Q: What does r²SCAN+rVV10 give for the band of the rock of PH2 bonded to Ge (one mode per cell) at the reacting site after the step PH3(g) → PH2* + H* (at the two atoms of one dimer (bare Ge and bare Ge)) on clean Si(001)-(2×1) surface (A_cell = 2.4 nm²) (remark: not checked against measurements; this method's intensities are noisy on Si and Ge, and weak ones by twofold or more; the product may have lower forms)?
A: The infrared intensity (per cell, field normal to the surface) is 1.7 km/mol.